DFT results

compound, symmetry, case, method, remark, result
wurtzite-type ZnO with lithium substituted on 16.7% and boron on 16.7% of the cation sites, -, "relaxed lattice parameters and positions (zero stress), one Zn₃₂Li₈B₈O₄₈ SQS, no configurational averaging", DFT (LDA), not checked against measurements, √(C_33^D/ρ) 5.87 km/s
amorphous InGaZnO₄, -, "O atom (bonded to 1 In and 2 Ga; 1.71 Å from the defect) at interstitial H (charge -1; as a hydroxyl; nearest metals Zn at 2.5 Å, Ga at 2.6 Å, Ga at 2.6 Å, Zn at 2.7 Å and In at 3.0 Å)", HSE06 on r2SCAN geometries, "such values missed their lab check; a learned potential made the glass; it may ionize in a larger cell; metals trap two of the electrons, and in HSE06 such forms are almost never as stable as charge +1; includes a lasting rearrangement of the glass", C_Q (e²qQ/h) of ¹⁷O -5.01 MHz
gaseous dicobalt hexacarbonyl tert-butylacetylene (CCTBA), -, "C atom (bonded to 4 C), isolated, in vacuum", HSE06 ΔSCF on r2SCAN+rVV10 geometries, -, "C 1s BE (vs. E_vac, one-point calibration to experiment) 291.17 eV; C 1s chemical shift referenced to the carbon atom bonded to 4 H in the free CH₄ molecule 0.33 eV"
Rh_2 supported on α-cristobalite SiO₂(101) with Si-CH₃ groups at a coverage of 4.9 nm⁻², -, "best structure from the search, no reaction with the substrate", HSE06+D3(BJ)//r2SCAN+rVV10, the same calculation in r2SCAN+rVV10 missed its lab check; rests on an intact structure that is metastable against reacting with the surface, "per-atom atomization energy of the supported cluster, to free atoms and the bare surface 1.52 eV"
amorphous In-Ga-Zn-O (In:Ga:Zn = 5:1:3), -, hydroxyl's H at an O vacancy holding two H (charge +2), LAK on r2SCAN geometries, "such values missed their lab check, which had only other elements; a learned potential made the glass; some sites include a lasting rearrangement of the glass", "average absolute value of C_Q(²H) across 4 sites 0.231 MHz; smallest absolute ²H quadrupole coupling constant C_Q among 4 sites 0.194 MHz; magnitude of the ²H NQCC C_Q, highest of 4 sites 0.275 MHz; spread (1 s.d.) in the absolute value of the nuclear quadrupole coupling constant C_Q of ²H among 4 sites 0.035 MHz"
aqueous-phase reaction of HF₂⁻ with the hydrogen-terminated Si9 cluster of Si(100) that cleaves the Si(OH)-Si bond under the surface dimer, -, "3 extra explicit H2O, [etchant] = 1 M, associative pathway", LC-ωPBE-D3(BJ)/SMD//B3LYP-D4, this method missed its lab check; the change with temperature is unreliable, common logarithm of the transition-state theory (TST) rate per bond per second in 1 molar etchant at 80 °C -0.8
"Pd–W pair (neutral atoms, isolated)", -, "lowest-lying state found, central collision (b = 0), energy in the centre-of-mass frame", scalar-relativistic Hartree-Fock, "not checked against measurements; lacks spin-orbit coupling, which matters here", r_min(E = 3 eV) 1.977 Å; r_min(E = 10 eV) 1.707 Å; r_min(E = 30 eV) 1.447 Å; r_min(E = 100 eV) 1.181 Å
P_S point defect in a free-standing Cairo-pentagonal PdS₂ monolayer, -, -, rev-vdW-DF2, "a lower bound, as the guest's own compounds aren't counted; not checked against measurements", E_f(q=0) under S-rich conditions with black P as the P reference 0.56 eV; E_f(q=0) under Pd-rich conditions with black P as the P reference 0.27 eV
"HfO₂:Sc,W (6.25 and 3.12 cat%, respectively) in the monoclinic P21/c phase", -, "relaxed lattice parameters and positions (zero stress), one Hf₂₉Sc₂WO₆₄ SQS, no configurational averaging", r2SCAN+rVV10, -, ECN(Sc) 6.4; mean bond distance of Sc to its bonded neighbours 2.142 Å; ECN(Hf) 6.7; mean bond distance of Hf to its bonded neighbours 2.124 Å; ECN(W) 6.3; mean bond distance of W to its bonded neighbours 1.968 Å
L12 Pd₃Sc, -, -, r2SCAN + Boltzmann transport, this method missed its lab check, "electron mean free path λ at 295 K, from the ρλ product and the phonon-limited resistivity 10.7 nm; current-weighted electron MFP at 295 K 15.7 nm"
m-HfO₂, -, "Hf-site Cr, charge +1, spin 1/2, about C1 symmetry, nucleus: Cr with 6 O at 1.64 to 2.22 Å, part of the defect and with the most spin", hybrid DFT (HSE06), not checked against measurements, ⁵³Cr quadrupole coupling constant -29.9 MHz; η_Q 0.27
a-SiBCN containing 8 at.% H (Si₂₈B₂₄N₅₄C₈H₁₀ cell), -, "reaction B-N + NH3 → B-NH2 + H-N of one molecule with one B-N bond, one scissile bond of 1.48 Å, chosen for a low-energy TS, B under attack linked to 2 N and 1 C, leaving-group N linked to 2 B and 1 Si at 102° and 112° to the scissile bond", r2SCAN+rVV10, this method missed its lab check on reaction energies; the glass is a bond-switching model; other bonds change too; this glass's gap and easiest reactions may be those of defects; the molecule falls apart with next to no barrier, change in Gibbs free energy on reaction at 1 bar per gaseous species and 25 °C -0.66 eV; change in Gibbs free energy on reaction at 1 bar per gaseous species and 400 °C -0.04 eV; change in Gibbs free energy on reaction at 1 bar per gaseous species and 900 °C 0.74 eV
aqueous-phase substitution reaction [Cu(H₂O)₄]⁺ + NH₂OH → [Cu(NH₂OH)(H₂O)₃]⁺ + H₂O, -, "ligand, in any protonation state: hydroxylamine", r2SCAN-D4/SMD//B3LYP-D4 with 12 explicit outer waters, the same calculation in ωB97M-V/SMD missed its lab check; the method's mean absolute error on like measurements is 1.9 log units, log10 of the stability constant at 25 °C 6.5
sinoite (Si₂ON₂), -, O-site As, DD-RSH-CAM, -, nearest-neighbor As-N distance (charge state +3) 2.08 Å; As dopant offset from the lattice site at q = +3 2.03 Å; nearest-neighbor As-N distance (charge state +2) 2.13 Å; As dopant offset from the lattice site at q = +2 1.39 Å; nearest-neighbor As-Si distance (charge state +1) 2.22 Å; As dopant offset from the lattice site at q = +1 1.11 Å
bixbyite In₂O₃, "Ia3̄, cubic", "O self-interstitial neighboring the O self-interstitial, charge -2, atom: In with 7 O at 2.14 to 2.27 Å, 2.1 Å from the defect", HSE06 ΔSCF on r2SCAN geometries, "such values missed their lab check, which had only other elements", In 3d core-level shift relative to the same site in the perfect crystal -0.44 eV; In 3d binding energy minus its site-averaged value in the defect-free lattice -0.43 eV
a-SiO₂ with OH:Si = 1:6 (Si₃₆O₇₅H₆ cell), -, "one CO2 molecule, at the minimum-energy site of one simulation cell, centre 2.77 Å from the closest atom of the guest-free glass, closest contact O···H = 2.69 Å", r2SCAN on r2SCAN+rVV10 geometries, not checked against measurements; the glass is a bond-switching model, "solution energy (relative to the free gas, negative if bound) -0.17 eV"
gas-phase dissociation AlMeCl⁻ → AlMe + Cl⁻, -, -, ωB97M-V//ωB97X-D3(BJ), not checked against measurements, ΔE of dissociation at 0 K 1.51 eV
an isolated pair of neutral Zr and I atoms, -, "lowest electronic state found, relative to the separate atoms", scalar-relativistic r2SCAN, not checked against measurements; r2SCAN's free Zr atom has a configuration that isn't the lowest in CCSD(T), interatomic potential energy U(r) at r = 1.1 Å 178.6 eV; interatomic potential energy U(r) at r = 1.2 Å 122.9 eV; interatomic potential energy U(r) at r = 1.3 Å 84.89 eV; interatomic potential energy U(r) at r = 1.4 Å 58.46 eV; interatomic potential energy U(r) at r = 1.5 Å 39.74 eV; interatomic potential energy U(r) at r = 1.6 Å 26.47 eV
CH₃N(CH₂)CH₂CN(CH₃)CH₃* + O* -> CH₃N(CH)CH₂CN(CH₃)CH₃* + OH* on Ni (111), -, -, RPBE//rev-vdW-DF2, not checked against measurements, reaction energy with each species adsorbed separately 0.33 eV
Σ9 (114)[1-10] symmetric tilt grain boundary in bcc Mo, -, -, DFT-PBEsol, not checked against measurements, separation work 4.90 J/m^2
tellurium-doped InP (F-43m) with a dopant concentration of 7.3×10²⁰ atoms/cm³ (3.7% of the phosphorus replaced), -, "periodic impurity array (q = 0), undoped r2SCAN+rVV10 latt. params., w/o SOC", LAK on r2SCAN geometries, not checked against measurements, electron–dopant scattering potential (rms matrix element × cell volume) for states 0.62 Å⁻¹ apart and 0.83 eV from the band edge 32 eV Å³
adsorbed Si₂H₆ on the clean p(2×2)-reconstructed Si₀.₅Ge₀.₅(100) surface with buckled dimers, -, 0.82 intact molecules per nm², r2SCAN+rVV10, "one random arrangement of the alloy; at best metastable, as a reacted form is lower in r2SCAN+rVV10; some Bader basins are ill defined", net atoms-in-molecules (Bader) charge on the adsorbate -0.03 e
"BMe3 adsorbed on Ru(0001), with a full layer of H in fcc hollows", -, 0.99 intact molecules per nm², r2SCAN+rVV10, -, shortest non-bonded adsorbate C to surface Ru distance 3.85 Å; largest Δr(C–H) upon adsorption 0.010 Å
an isolated pair of neutral Na and Ar atoms, -, lowest electronic state found, scalar-relativistic r2SCAN, -, HOMO energy at 0.4 Å -5.61 eV; HOMO energy at 0.45 Å -4.98 eV; HOMO energy at 0.5 Å -3.33 eV; HOMO energy at 0.6 Å -3.73 eV; HOMO energy at 0.7 Å -3.32 eV; HOMO energy at 0.8 Å -2.98 eV
"H2Se adsorbed on bare NiSi(010), in the setting Pnma, whose b is the shortest axis", -, "coverage 0.89 per nm², reacted: split into Se (on Ni and Si) and 2 × H (on Si), 2 Se-H bonds opened", r2SCAN+rVV10, "not checked against measurements; the thin slab distorts; the surface is metastable, as it has a lower form; other products may be lower", E_ads for reactive adsorption from the gas phase (negative if exothermic) -3.25 eV
"aqueous SiF₃-SnH₃ + F⁻ reaction (Si–Sn cleavage, SiGeSn cluster model)", -, "3 extra explicit H2O, [etchant] = 1 M, associative pathway", ωB97M-V/SMD//B3LYP-D4, this method missed its lab check, Gibbs free energy change from the separated reactants to the product complex at 25 °C -113.4 kJ/mol
gas-phase dissociation Ru(allyl)2(CO)⁺ → Ru(allyl)(CO) + allyl⁺, -, -, ωB97M-V//ωB97X-D3(BJ), not checked against measurements, ΔE of dissociation at 0 K 4.04 eV
the gas-phase ion-pair formation e⁻ + Al(iPr)Cl2 → Al(iPr)Cl⁺ + Cl⁻ + e⁻, -, -, PBE0-D3(BJ)//ωB97X-D3(BJ), not checked against measurements, thermochemical threshold at 0 K 8.23 eV
unsupported 6-cation-layer HfO₂ (001) slab cleaved from the monoclinic P21/c phase, -, "2×1 cell, bare, doped with 2 Y for Hf and 1 O vacancy per 53 Å² cell, dopants in the second cation layer", one-shot HSE06 on r2SCAN+rVV10 orbitals and geometries, not checked against measurements; includes a move of the O vacancy to the surface, dissolution energy of bixbyite Y₂O₃ with displaced host cations forming monoclinic HfO₂ 0.334 eV per Y
surface reaction CH₃CH(CH₃)OH_ads → CH₃CH(CH₂)OH_ads + H_ads on Rh(111) with 9.9 × 10¹⁴ cm⁻² of preadsorbed CO, -, slab cell with a surface area of 1.01 nm², optB88-vdW//rev-vdW-DF2, the same calculation in rev-vdW-DF2 missed its lab check on clean surfaces' barriers; any barrier to entering the layer is left out, apparent activation energy relative to the gas-phase reactant 0.19 eV
exit-channel complex of the gas-phase AlF₃ + Zn(C₂H₅)₂ → Al(C₂H₅)F₂ + Zn(C₂H₅)F ligand exchange, -, spin singlet, r2SCAN-D4//ωB97X-D3(BJ), not checked against measurements, H − H(separated reactants) at 298 K -134.6 kJ/mol
gaseous tris(diethylamido)aluminium (Al(NEt2)3), -, "C atom (bonded to 3 H and C; one of 6 alike), isolated, in vacuum", PBEsol ΔSCF on r2SCAN+rVV10 geometries, "its lab check passed, but lacked some of these elements", "C 1s BE (vs. E_vac, one-point calibration to experiment) 290.12 eV; C 1s chemical shift referenced to the carbon atom bonded to 4 H in the free CH₄ molecule -0.72 eV"